Computed values

Si2CO6 (C222) was studied in MACE-MPA-0 (machine-learned potential) (remark: doubtful: the cell and its end members may not have kept one structure), where its energy of mixing from SiO2 and CO2 in the P6222 structure equals 0.613 meV/atom.